First-principles data

formula, symmetry, theory, calculated VBM–CBM gap [eV]
In3GaN2As2, Cm, HISS, 0.0